DFT results

When the reaction RuO(chd)* → RuO* + chd* on Ru(0001) (chd: 1,3-cyclohexadiene) is calculated with harmonic transition-state theory on RPBE//rev-vdW-DF2 (remark: the barrier may be far too high, as the path may not begin at the reactant's lowest pose; only an estimate, as no saddle converged), the log10 of the forward rate constant in s⁻¹ (200 °C) is -1.9, the log10 of the forward rate constant in s⁻¹ (300 °C) is 0.9, the log10 of the forward rate constant in s⁻¹ (400 °C) is 2.9 and the log10 of the backward rate constant in s⁻¹ (300 °C, per site at unit coverages) is 0.3.
When H<sub>2</sub> dissociation (H<sub>2</sub>* → 2 H*) on Mo(110) with 1.7 preadsorbed Cp ligands per nm² (1.75 nm² cell) is calculated with harmonic transition-state theory on RPBE//rev-vdW-DF2, the log10 of the forward rate constant in s⁻¹ (200 °C) is 12.8, the log10 of the forward rate constant in s⁻¹ (300 °C) is 12.9, the log10 of the forward rate constant in s⁻¹ (400 °C) is 12.9, the log10 of the backward rate constant in s⁻¹ (300 °C, per site at unit coverages) is 6.8 and the log10 of the reaction probability per collision from the gas (300 °C, if the layer doesn't block it) is -0.4.